DFT results

Formula, Case, Theory, Remark, Harmonic band position averaged over modes with intensities as weights [cm⁻¹]
m-ZrO2(-111) surface without adsorbates, "band of the rock of CH3 bonded to Si (the higher in wavenumber of 2 such; 3 modes per cell) at the reacting site after the step SiMe3(NMe2) → SiMe3* + NMe2*, 1.3 nm² supercell", rev-vdW-DF2, such values missed their lab check in r2SCAN+rVV10; the product may have lower forms, 828